Simulation summary

At the PBEsol level, NbIr3Si4 (R3) (remark: without LO-TO splitting) shows an ω_max(Γ) of 429 cm^-1. At the HSE06 level, In₃Al₂N₂P₃ (R3m) (+1.2% uniaxial strain along [1-100]) shows a computed bandgap energy of 0.00 eV. According to LDA, Ta2NbSn3Se6 (P-62m) has a computed bandgap energy of 0.00 eV. According to rVV10, Hf2VS3Te3 (P3m1) (on the lattice of Hf2NbS3Te3) has a density of states within about 0.2 eV of the Fermi energy of 0.471 states/eV per atom, a spin polarization around the Fermi energy of 51.41 % and a maximum atom-resolved spin moment of 1.382 μB. According to SG4, Ga₃AlPN₃ (Pm) (+1.6% uniaxial strain along [100]) has a lowest zone-center optical phonon frequency (negative if imaginary) of 91.13 cm^-1. At the HLE16 level, AgHfNbO5 (C2/c) (on the lattice of AgHfVO5) shows a ⟨ε∞⟩ of 3.861 and a long-wavelength index of refraction (isotropic average) of 1.965. At the PBEsol+SOC level, VInO3 (R-3) shows a maximum atom-resolved spin moment of 1.801 μB and a maximum absolute local orbital moment of 0.052 μB. According to SevenNet-l3i5 (machine-learned potential), ScPt2Si2 (I4/mmm) has a lowest zone-center optical phonon frequency (negative if imaginary) of 54.35 cm^-1. According to PET-OMat-S (machine-learned potential), Ag₃CuAl₂ intermetallic (P3m1) has a Hill-averaged shear modulus GH of 27.52 GPa, an isotropic Young's modulus in the Voigt–Reuss–Hill (VRH) scheme of 75.09 GPa, a second-order elastic constant C11 of 130.4 GPa, a second-order elastic constant C12 of 72.24 GPa, a second-order elastic constant C13 of 67.79 GPa and a second-order elastic constant C33 of 157.1 GPa. According to HSE06, Hf2ZrIr6Pt3 (C2/m) (+1.5% biaxial strain in the (001) plane) has a density of states within about 0.4 eV of the Fermi energy of 0.338 states/eV per atom, an E(ε) − E(0) of 13.36 meV per atom and a mean in-plane normal stress in the tension-positive convention of 8.883 GPa. At the r2SCAN+rVV10 level, TaNbMoMn intermetallic (Imm2) shows an atomic volume of 15.3 A^3/atom. At the PET-OMAD-S (machine-learned potential) level, Ti₂SiN (R3̄m) shows a formation energy per atom of -1.34 eV per atom. According to PBEsol, Sr₃W₂O₉ (strontium tungsten oxide) (R3̄m) (remark: without LO-TO splitting) has an ω_max(Γ) of 888 cm^-1. At the r2SCAN+D3(BJ) level, Al2Ga2TeSe2S (Pm) shows a harmonic mean of the directional hole effective masses of 0.447 mₑ, a Γ-point frequency of the computational cell's topmost phonon branch of 406.2 cm^-1 and an energy relative to the composition-weighted average of Ga₄TeSe₂S and Al₄TeSe₂S in their Pm forms of -30.04 meV per atom. At the PBEsol level, K₃NbO₄ (potassium niobium oxide) (Imm2) (remark: without LO-TO splitting) shows an ω_max(Γ) of 835 cm^-1. According to PET-OMat-S (machine-learned potential), Al₇P₅Sb₂ (R3m) has a lowest zone-center optical phonon frequency (negative if imaginary) of 37.16 cm^-1, an average lattice thermal conductivity at 300 K of 22.36 W/(m·K), a phonon thermal conductivity κph in the plane normal to c at 300 K of 27.77 W/(m·K), a lattice thermal conductivity in the c direction at 300 K of 11.54 W/(m·K) and an average lattice thermal conductivity of the isotopically pure crystal at 300 K of 22.52 W/(m·K). At the HSE06 level, SrCa₂Te₃ (strontium calcium telluride) (P3̄m1) shows a computed bandgap energy of 2.35 eV. At the r2SCAN level, HfPd₂Ag intermetallic (I4/mmm) shows an atomic volume of 16.4 A^3/atom. At the r2SCAN+D3(BJ) level, 1T-hafnium(IV) sulfide (P3̄m1) shows a lowest zone-center optical phonon frequency (negative if imaginary) of 157.9 cm^-1. Experiment gives YN (fcc, Fm-3m) a formation enthalpy of -71.5 kcal/mol, or -1.55 eV/atom (298 K). At the AM05 level, yttrium(III) nitride (P6₃/mmc) shows a formation energy per atom of -1.64 eV per atom. According to PBEsol, Pt3Ni2Au (P4/mmm) (at 2.5 GPa) has a change in cell volume of -1.009 %. According to WC, Ti3MoNi2 (P4/mmm) (remark: doubtful: it includes the strain energy of another functional's geometry) has a formation energy per atom of -0.31 eV per atom. According to r2SCAN, K₂PdTe₂ (potassium palladium telluride) (Immm) has a cell length a of 4.018 Å, a unit-cell parameter b of 7.934 Å, a lattice parameter c of 10.29 Å, a crystal density of 4.454 g/cc, an average nearest-neighbor distance of 3.014 Å and a mean nearest-neighbour (NN) distance of tellurium for a coordination number of 2 of 2.666 Å. According to LDA, Cd4S3Te (Pm) has a formation energy per atom of -0.58 eV per atom. According to N12, AuCu I (-1.6% uniaxial strain along [001]) has a density of states within about 0.2 eV of the Fermi energy of 0.289 states/eV per atom. At the WC level, CaCdO₂ (calcium cadmium oxide) (P3₁21) shows a lowest zone-center optical phonon frequency (negative if imaginary) of 36.56 cm^-1. According to BEEF-vdW, ordered GeS₀.₂Se₀.₈ (I4/mmm) has a computed smallest valence-to-conduction band gap at the same k-point of 0.194 eV. At the HSE06 level, Ir₂Al₃ intermetallic (I4/mmm) shows a computed bandgap energy of 0.00 eV. Experiment gives unstrained BeO (bromellite, P63mc) a highest zone-centre phonon of 1097 cm⁻¹ (Raman). According to r2SCAN, wurtzite beryllium monoxide (-2.25% uniaxial strain along [0001]) (remark: without LO-TO splitting) has an ω_max(Γ) of 898 cm^-1. At the r2SCAN level, Fe₃PbSi₂ (iron lead silicide) (P6̄m2) shows a crystal density of 7.513 g/cc, an average nearest-neighbor distance of 2.476 Å, a cell length a of 5.025 Å, a lattice parameter c of 4.355 Å and a Si-site bond length averaged over the 6 nearest neighbours of 2.543 Å. At the WC level, V₂NiPd₅ intermetallic (I4/mmm) shows a magnetic moment per atom of 0.30 μ_B/atom. According to RPA@r2SCAN, TiMo₃ intermetallic (Immm) has a formation energy per atom of -0.10 eV per atom.